Calculated properties

Crystal	Case	Theory	Remark	Result
β-Si3N4(10-10) with 4.5 NH2 and 4.5 NH per nm²	band of the symmetric C-H stretch of CH3 bonded to N (the higher in wavenumber of 2 such; 3 modes per cell) at the reacting site after the step N-H* + Hf(NMe2)4 → N-Hf(NMe2)3* + HNMe2, 1.3 nm² cell	r²SCAN+rVV10	such values missed their lab check in r2SCAN+rVV10; the product may have lower forms	ω_harm (lowest mode of the band) 2911 cm^-1; harmonic frequency ω of the band's highest-frequency mode 2923 cm^-1; ω_harm for an E-field along the surface normal 2922 cm^-1; ν̃_harm for in-plane polarised light 2912 cm^-1
low-cristobalite SiO2(101) (single-silanol coverage: 4.9 nm⁻²)	band of the bend of OH bonded to Si (the higher in wavenumber of 2 such; 2 modes per cell) at the reacting site after the step O-SiMe3* + Sn(NMe2)4 → O-Sn(NMe2)3* + SiMe3(NMe2) (earlier: SiMe3(NMe2) binds at O-H and loses NMe2 as HNMe2), cell area 1.6 nm²	r²SCAN+rVV10	such values missed their lab check in r2SCAN+rVV10; the product may have lower forms	ω_harm (lowest mode of the band) 1023 cm^-1; harmonic frequency ω of the band's highest-frequency mode 1044 cm^-1